Computed values

Calculations on Ca2PbCl6 (C2/m) with DFT (LDA) yield an electron effective mass of 0.77 m_e.
With DFT-r2SCAN, we obtain for monoclinic Zr2P2O (#12) (under biaxial strain of -1% in the (100) plane) a minimum optical phonon frequency ω_min at the Γ point (imaginary modes negative) of 103.8 cm⁻¹.
Calculations on YSbO4 (Cmmm) with DFT-r2SCAN yield an aggregate shear-wave velocity VS of 3.771 km/s and a Debye temperature (elastic) of 529.2 K.
With sX-LDA, we obtain for tetragonal Be5Se2Te3 (#119) (under 12 GPa) a calculated lowest direct bandgap of 1.881 eV.